Simulation summary

Q: What does TASK give for cubic AlAuLiSc (110) (space group F-43m) (film thickness 4.5 Å)?
A: The electron affinity χ is 2.8 eV.

Task: estimate the r²SCAN result for the (010) surface of SrCF (space group C2/m) (6.1 Å film).
Answer: electron affinity χ 0.7 eV

Q: What does HISS+SOC give for orthorhombic Hg₃Se₄Sn (110) (space group Pmn2₁) (film thickness 11.4 Å)?
A: The electron affinity χ is 3.5 eV.

Task: estimate the r²SCAN result for laurionite-type BaClHO (010) (film thickness 4.8 Å).
Answer: electron affinity χ 1.0 eV

Q: What does r²SCAN+D3(BJ) give for a 2D sheet of orthorhombic silicon diphosphide (space group Pnma) (thickness of 3 layers)?
A: The electron affinity χ is 4.2 eV.

Q: What does MGGAC give for rhombohedral magnesium carbodiimide (11-20) (space group R-3m) (film thickness 8.2 Å)?
A: The electron affinity χ is 1.3 eV.

Task: estimate the r²SCAN result for tetragonal ordered Hg₀.₇₅Zn₀.₂₅Te (100) (space group I-42m) (film thickness 16.0 Å).
Answer: electron affinity χ 4.3 eV

Task: estimate the HSE result for a film with its surfaces parallel to the (100) planes of germanium(II) telluride (thickness t ≈ 12 Å) (remark: doubtful: this k-mesh is coarse for a metal).
Answer: electron affinity χ 3.6 eV

Q: What does r²SCAN give for the (010) surface of InAl4As2Sb3 (space group Cm) (6.4 Å film)?
A: The electron affinity χ is 4.8 eV.

Q: What does WC give for the (100) surface of ScSeS (space group P21) (7.4 Å film) (remark: doubtful: the cells may differ in a second way, such as a distortion that only some of them made, so their differences needn't come from the stated change)?
A: The electron affinity χ is 3.7 eV.

Q: What does r²SCAN give for the (11-20) surface of CsIF6 (space group R-3) (8.1 Å film)?
A: The electron affinity χ is 3.1 eV.

Q: What does r²SCAN give for orthorhombic CrF₈Mn₂Sr (100) (space group Cmmm) (film thickness 10.5 Å) (remark: not the ground state)?
A: The electron affinity χ is 3.0 eV.